DFT results

compound & system & functional & remark & Bader partial charge on the reacting Hf atom in the transition-state structure [e] & Bader partial charge on the reacting O atom in the transition-state structure [e] & Bader partial charge on the reacting W atom in the transition-state structure [e] & Bader partial charge on the reacting F atom in the transition-state structure [e] \\
\hline
amorphous HfO$_{2}$ surface with an OH density of 6.7 nm⁻² & reaction WF6 → WF5* + F*, 1.19 nm² cell & r²SCAN+rVV10 & one patch of a glass that a learned potential made; other bonds change too & 2.75 & -1.12 & 3.40 & -0.76 \\